SrHSBr (112̄0) (P6₃mc, No. 186), 11.7 Å film by TASK -> ionisation energy 6.08 eV
ZrSnS₄ (100) (P2₁, No. 4), 12.5 Å film by GGA-PBEsol -> E_vac − E_CBM 5.93 eV
InSbGeTe₄ (R3m, No. 160) by optPBE-vdW -> computed energy band gap 0.15 eV
TaIrSi (Pnma, No. 62) by HSE12s -> electronic density of states near the Fermi level (within about 0.4 eV) 0.182 states/eV per atom
zeta′-Au₅Sn, Co(Sn) defect, 1 in 4 by r²SCAN -> lattice parameter a 5.062 Å, lattice constant c 14.62 Å, mean dopant–neighbour distance over the 12 closest atoms 2.871 Å, change in average atomic volume -1.951 %
V3O7 (Pmmn), N substituting for O (site 1 of 3), 1 in 28 by HSE06+D3(BJ) -> computed HOMO-LUMO energy gap ΔEHL 1.816 eV, total spin magnetic moment of the cell 3 μB, largest atomic spin magnetic moment 1.010 μB
MgZrRh (P4/nmm) by GGA-PBEsol -> bulk modulus 89 GPa
Ti2InAl (P4/mmm), Nb substituting for Ti, 1 in 16 by r²SCAN -> electronic density of states near the Fermi level (within about 0.4 eV) 0.723 states/eV per atom
PtV₂Te₆, Sb(Te) defect (next to 1 Pt and 2 V) in a sheet, 1 in 18 by TM -> work function φ 4.93 eV
KAs (001) (P2₁2₁2₁, No. 19), 17.3 Å film by HSE -> E_vac − E_CBM 0.88 eV
La₄Y₂O₉ (P1, No. 1), N(O) defect (site 8 of 9), 1 in 18 by GGA-PBEsol (remark: doubtful: it relaxed to a cell whose proportions differ from the given one's by over 8%) -> total spin magnetic moment of the cell 1 μB, largest atomic spin magnetic moment 0.602 μB
HfTi₅Ga₆ (001) (Immm, No. 71), 17.9 Å film by GGA-PBEsol -> computed energy band gap 0.00 eV